Calculated properties

Co3PtNi2 [P3m1] by PET-OMat-S (machine-learned potential) => C44 83.98 GPa, VRH Poisson's ratio 0.276, aggregate compressional wave velocity V_P 5.365 km s⁻¹, S-wave velocity of the polycrystalline material 2.986 km s⁻¹, Debye temperature Θ_D from the average sound velocity 433.5 K
NbS [P-6m2] by PET-OMAD-S (machine-learned potential) => C44 117.1 GPa, VRH Poisson's ratio 0.304, aggregate compressional wave velocity V_P 6.337 km s⁻¹, S-wave velocity of the polycrystalline material 3.365 km s⁻¹, Debye temperature Θ_D from the average sound velocity 452.2 K
cubic ScRhCuAl [F4̄3m] by GGA-PBEsol => C44 68.59 GPa, Drude ħω_p (rms average over x, y and z) 5.407 eV, ρ_0λ averaged over transport directions 9.420 10⁻¹⁶ Ω m², VRH Poisson's ratio 0.346, aggregate compressional wave velocity V_P 5.591 km s⁻¹, S-wave velocity of the polycrystalline material 2.713 km s⁻¹
trigonal Cs₂AgRhCl₆ [P3̄m1] by PET-OMAD-S (machine-learned potential) => C44 1.17 GPa, VRH Poisson's ratio 0.302, aggregate compressional wave velocity V_P 1.893 km s⁻¹, S-wave velocity of the polycrystalline material 1.007 km s⁻¹, Debye temperature Θ_D from the average sound velocity 109.8 K
tetragonal AgHg₂TlTe₄ [I4̄2m] by GGA-PBEsol => C44 19.34 GPa, VRH Poisson's ratio 0.355, aggregate compressional wave velocity V_P 2.829 km s⁻¹, S-wave velocity of the polycrystalline material 1.342 km s⁻¹, Debye temperature Θ_D from the average sound velocity 138.4 K
Sc2NbZn [P4/mmm] by PET-MAD-S 1.6 (machine-learned potential) => C44 63.32 GPa, VRH Poisson's ratio 0.318, aggregate compressional wave velocity V_P 4.942 km s⁻¹, S-wave velocity of the polycrystalline material 2.551 km s⁻¹, Debye temperature Θ_D from the average sound velocity 315.6 K
TaNi2In [Fm-3m] by HSE => C44 104.3 GPa, VRH Poisson's ratio 0.335, aggregate compressional wave velocity V_P 4.902 km s⁻¹, S-wave velocity of the polycrystalline material 2.444 km s⁻¹, Debye temperature Θ_D from the average sound velocity 336.1 K
tetragonal In₄PAs₂Sb [P4̄2m] by GGA-PBEsol => C44 33.18 GPa, VRH Poisson's ratio 0.298, estimated Vickers hardness (empirical correlation) 3.805 GPa, aggregate compressional wave velocity V_P 4.006 km s⁻¹, S-wave velocity of the polycrystalline material 2.150 km s⁻¹, Debye temperature Θ_D from the average sound velocity 232.6 K
rhombohedral K₂InBiI₆ [R3̄] by PET-MAD-S 1.6+D3(BJ) (machine-learned potential) => C44 7.02 GPa, VRH Poisson's ratio 0.348, aggregate compressional wave velocity V_P 2.194 km s⁻¹, S-wave velocity of the polycrystalline material 1.060 km s⁻¹, Debye temperature Θ_D from the average sound velocity 99.39 K
tetragonal BeCuAgGeTe₄ [I4̄] by MACE-MPA-0 (machine-learned potential) => C44 21.29 GPa, VRH Poisson's ratio 0.340, aggregate compressional wave velocity V_P 3.394 km s⁻¹, S-wave velocity of the polycrystalline material 1.673 km s⁻¹, Debye temperature Θ_D from the average sound velocity 184.1 K
tetragonal ordered Mg₀.₈Cd₀.₂S [I4̄m2] by PET-OMAD-S (machine-learned potential) => C44 25.46 GPa, VRH Poisson's ratio 0.362, aggregate compressional wave velocity V_P 5.456 km s⁻¹, S-wave velocity of the polycrystalline material 2.535 km s⁻¹, Debye temperature Θ_D from the average sound velocity 299.0 K
tetragonal Ti₃IrCo₂ [P4/mmm] by PET-OMat-S (machine-learned potential) => C44 69.73 GPa, VRH Poisson's ratio 0.357, aggregate compressional wave velocity V_P 5.125 km s⁻¹, S-wave velocity of the polycrystalline material 2.415 km s⁻¹, Debye temperature Θ_D from the average sound velocity 336.5 K